Simulation summary

Crystal	Space group	Theory	Remark	Mean electron effective mass [m_e]
Cd3Mg2O6Zn	C2	PBEsol+D3(BJ)+U	-	0.28
InPS4Zn	Imma	r2SCAN meta-GGA	-	0.26
O6Si2Zr	P-31m	r2SCAN meta-GGA	-	1.09
O6Sn2Zr	P-31m	vdW-DF3-opt1	-	0.38
NaRbSeO4	I-4	DFT (PBEsol)	-	0.63
F2Ra2Se	I4/mmm	r2SCAN meta-GGA	-	0.27
RbTlO	R3m	r²SCAN+D3(BJ)-ATM	-	0.29
Pd2Rb4S3Se	Cm	r²SCAN+D3(BJ)	doubtful	0.78